r²SCAN+rVV10 run on C₁₄H₁₀FNOS (space group P1̄) finished: V/N = 10 Å^3/atom
DFT-r2SCAN run on Ba₂PtSn₃ (space group Fmmm) finished: avg. Bader vol. (Ba) = 29.7 Å³, avg. Bader vol. (Pt) = 34.3 Å³, avg. Bader vol. (Sn) = 35.0 Å³
r²SCAN shifted to the HSE06 gap run on F₂O₂Sr₂ (space group C2/m) finished: direct absorption edge (α = 1 μm⁻¹) = 6.02 eV, calculated offset of the absorption onset above the band gap = 0.99 eV, direct absorption edge (α = 10 μm⁻¹) = 7.42 eV, α_direct at λ = 589 nm = 0.00 per μm, ideal solar conversion efficiency of a 0.5 micron thick PV cell without phonon-assisted absorption = 0.0 %
DFT-HSE06 run on MnTi3V2(PO4)6 (space group R3) finished: calculated band gap = 1.7 eV
DFT-r2SCAN run on GeNi₂Rh₂Si (space group P4mm) finished: interband contribution to ε_2 at 0.5 eV = 47, interband contribution to ε_2 at 0.75 eV = 40, interband contribution to ε_2 at 1 eV = 28, interband contribution to ε_2 at 1.25 eV = 21, interband contribution to ε_2 at 1.5 eV = 18, interband contribution to ε_2 at 2 eV = 18
DFT-r2SCAN run on AgCs₂F₆Pd (space group Fm3̄m) finished: CIELAB lightness L* = 51, CIELAB red-green coordinate a* = -25, b* coordinate in CIELAB colour space = -13, chroma (C*_ab) = 28
r²SCAN+U shifted to the HSE06 gap run on CaV2(PO4)2 (space group C2/c) finished: direct absorption edge (α = 1 μm⁻¹) = 3.74 eV, calculated offset of the absorption onset above the band gap = 0.74 eV, direct absorption edge (α = 10 μm⁻¹) = 6.08 eV, α_direct at λ = 589 nm = 0.00 per μm, ideal solar conversion efficiency of a 0.5 micron thick PV cell without phonon-assisted absorption = 0.4 %
r²SCAN+rVV10 run on AsTe₄Ti (space group C2/m) finished: shortest Ti–Te distance = 2.76 angstrom, shortest As–Te distance = 2.85 angstrom